Calculated properties

crystal	space group	system	method	result
Hf₄InC₂As	P-6m2	(11-20) facet, 6.7 Å film	DFT-r2SCAN	density of states within about 0.2 eV of the Fermi level 0.534 states/eV per atom
Ru₃Co	P6₃/mmc	(0001) facet, 6.2 Å film	MS0	density of states within about 0.2 eV of the Fermi level 1.102 states/eV per atom
La₂Sb	P4/nmm	(100) facet, 9.2 Å film	DFT-PBEsol	density of states within about 0.2 eV of the Fermi level 1.354 states/eV per atom
B2 LiTl	-	(110) facet, 7.2 Å film	rev-vdW-DF2	density of states within about 0.2 eV of the Fermi level 0.480 states/eV per atom
Sc₅Bi₄Se	I4/mmm	(001) facet, 14.6 Å film	DFT-PBEsol	density of states within about 0.2 eV of the Fermi level 0.310 states/eV per atom
Nb₅Mo₄Co	P4/mmm	(110) facet, 6.8 Å film	DFT-PBEsol	density of states within about 0.2 eV of the Fermi level 1.117 states/eV per atom; spin polarisation near the Fermi level 0.13 %; largest spin moment on one atom 1.100 μB
ThIrBi	-	thin film exposing the (110) face, about 7 Å thick, with Sc for the outermost Th	DFT-PBEsol	density of states within about 0.2 eV of the Fermi level 0.938 states/eV per atom
FeSi₂	P4/mmm	(001) facet, 15.3 Å film	DFT (LDA)	density of states within about 0.2 eV of the Fermi level 0.492 states/eV per atom
CoPtSe₄	P2/m	-	DFT-HSE06	density of states within about 0.2 eV of the Fermi level 0.228 states/eV per atom
Y₆As₅Bi	C2/m	(010) facet, 18.6 Å film	optB88-vdW	density of states within about 0.2 eV of the Fermi level 0.181 states/eV per atom
Hf2As	P-62m	(10-10) surface, 6.2 Å film	DFT-r2SCAN	density of states within about 0.2 eV of the Fermi level 0.712 states/eV per atom
NbTe2	P63/mmc	sheet, 1 layer	HSE06+D3(BJ)	density of states within about 0.2 eV of the Fermi level 0.636 states/eV per atom